{"compound": "As1 Mo7 O48 Si16", "space_group": "P1", "method": "HSE06 hybrid DFT", "remark": "the magnetic order is undecided", "magnetic moment [μ_B/atom]": 0.0}
{"compound": "I1 La1 S1", "space_group": "Pbca", "method": "PBEsol, at the ground state's structure", "predicted Ce³⁺ 5d level position below the host CBM [eV]": 0.05}